Calculated properties

formula, space group, system, functional, remark, result
2H-AlN, -, Y on the Al site, DD-RSH-CAM, -, "dNN(Y–N) at q = +1 2.13 Å; Y off-site displacement, q = +1 0.15 Å; dNN(Y–N) at q = 0 2.15 Å; Y off-site displacement, q = 0 0.06 Å"
monoclinic HfO2, P21/c, "Mo on the Hf site, defect charge of +2", r²SCAN, -, average net Bader charge of 2 hafnium atoms at a distance of 3.4 Å from the defect centre 2.66 e; average net Bader charge of 3 hafnium atoms at a distance of 3.5 Å from the defect centre 2.65 e; Bader charge of one Hf atom 3.6 Å from the defect center 2.66 e; Bader charge of one O atom 3.6 Å from the defect center -1.28 e; Bader charge of one Hf atom 4.0 Å from the defect center 2.67 e; Bader charge of one O atom 4.4 Å from the defect center -1.35 e
c-In2O3, -, "diffusion of interstitial C, path: the lowest for long-range travel, charge +4", HSE, a rival form or path lies close; not checked against measurements, "lowest principal value of the elastic dipole difference, saddle point minus orientation-averaged ground state (positive = expansive) -9.1 eV; intermediate principal component of the activation elastic dipole, saddle point minus orientation-averaged ground state (positive if it expands the crystal) 2.1 eV; ΔP_max, largest principal elastic dipole of the transition state after subtracting the orientation-averaged ground-state dipole (positive for dilatation of the crystal) 4.8 eV"
extra antimony atom in CH2-bridged organosilicate glass (SiCOH) with a CH2 bridge fraction of 0.25, -, "net charge +1, Fermi energy at midgap, cell average over ground-state sites", PBEsol on r²SCAN geometries, not checked against measurements; the glass is a bond-switching model, E_sol (ref. bulk Sb) 3.01 eV; solution energy relative to a free antimony atom -0.09 eV
the gas-phase dissociation Si(OH)(OtBu)2⁻ → Si(OH)(OtBu) + OtBu⁻, -, -, ωB97M-V//ωB97X-D3(BJ), not checked against measurements, ΔE of dissociation at 0 K 2.43 eV
α-quartz SiO2, -, "N on the O site neighboring As on the Si site, charge -1, spin 1/2, about C1 symmetry, nucleus: As with 1 N at 1.70 Å and 3 O at 1.80 to 1.95 Å, part of the defect and with the most spin", PBEsol on HSE06 geometries, this charge is never the stable one, eQV_zz/h at the ⁷⁵As nucleus -184 MHz; spin density integrated over the atom's Voronoi cell 0.350 electrons
gaseous SnH2(NMe2), -, name: (dimethylamido)dihydridotin, CCSD(T)//ωB97X-D3(BJ), not checked against measurements, VIE 7.26 eV; adiabatic ionization potential 6.57 eV; vertical electron affinity 1.26 eV; adiabatic EA 1.92 eV; VDE of the anion 2.61 eV
AlH(acac)(ads) → AlH(ads) + acac(ads) on Mo(110), -, acac: acetylacetonate, optB88-vdW//rev-vdW-DF2, the same calculation in rev-vdW-DF2 missed its lab check; DFT didn't follow the whole path, forward activation barrier from the adsorbed reactant 0.69 eV
"Hf silicate Hf-O scission by HF with H3O⁺ (aqueous, cluster model Hf(OH)3-OSi(OH)3)", -, "3 additional explicit water molecules, 1 M preassociated etchant, incoming ligand binds to the metal first", ωB97M-V/SMD//B3LYP-D4, "this method missed its lab check; the metal has fewer neighbors than in many solids, so may react far more easily than its film; the metal may hold too few waters; ωB97M-V's barriers on metals are below measured ones; forms with a further bridge, which can be much lower, were left out", "overall free-energy barrier ΔG‡ (25 °C, largest climb from the reactants or any earlier minimum) 62.6 kJ/mol; log10 of the reaction rate per bond in 1/s from the Eyring equation at 25 °C with the preassociated etchant complex at 1 M 1.8"
bond scission of adsorbed IrO3 that gives IrO2* and O* on iridium (211), -, -, harmonic transition-state theory on optB88-vdW//rev-vdW-DF2, the same calculation in rev-vdW-DF2 missed its lab check on barriers, log10 k_fwd (s⁻¹) at 200 °C 9.1; log10 k_fwd (s⁻¹) at 300 °C 9.8; log10 k_fwd (s⁻¹) at 400 °C 10.3; log10 of the reverse reaction rate per site in s⁻¹ at unit coverages and 300 °C -1.6
4H-SiC, -, "diffusion of interstitial B, path: the lowest for long-range travel within one plane, charge +3", HSE, a rival form or path lies close; not checked against measurements, "lowest principal value of the elastic dipole difference, saddle point minus orientation-averaged ground state (positive = expansive) -0.7 eV; intermediate principal component of the activation elastic dipole, saddle point minus orientation-averaged ground state (positive if it expands the crystal) 6.1 eV; ΔP_max, largest principal elastic dipole of the transition state after subtracting the orientation-averaged ground-state dipole (positive for dilatation of the crystal) 11.1 eV"
gas-phase reaction Ru(Me-amd)2(CO)2 → Ru(Me-amd)(CO)2 + Me-amd, -, "Me-amd: N,N'-dimethylacetamidinate", ωB97M-V//PBE0-D3(BJ), "not checked against measurements; unsure, as CCSD(T) disagrees", enthalpy of reaction at 298 K 296.8 kJ/mol